We ran r2SCAN+rVV10 on the reaction Zr-O + NH3 → Zr-NH2 + H-O of one molecule with one Zr-O bond in amorphous ZrO2 (at one 2.18 Å bond picked for a low product, with the attacked Zr bonded to 6 O, and the leaving O to 4 Zr at angles of 100°, 103° and 106° to the bond, in the product) (remark: a learned potential made the glass; other bonds change too; the attacked bond doesn't fully break) and found that its Zr–O distance (attacked atom to leaving atom) is 2.29 Å, its internuclear distance r between the attacked zirconium and the nitrogen of the attacking molecule is 2.24 Å, its distance between the N of the molecule and the transferred H is 3.43 Å and its distance d(O–H) between the leaving and transferred atoms is 1.00 Å.
When the reaction Zr-O + H2O → Zr-OH + H-O of one molecule with one Zr-O bond in amorphous Zr2Al2O7 (at one 2.28 Å bond picked as typical, with the attacked Zr bonded to 8 O, and the leaving O to 2 Al and 2 Zr at angles of 99°, 102° and 135° to the bond, with the molecule beside it, before it reacts) is calculated with r2SCAN+rVV10 (remark: a learned potential made the glass; other bonds change too), the Zr–O distance (attacked atom to leaving atom) is 2.34 Å, the internuclear distance r between the attacked zirconium and the oxygen of the attacking molecule is 2.25 Å, the distance between the O of the molecule and the transferred H is 1.01 Å and the distance d(O–H) between the leaving and transferred atoms is 2.77 Å.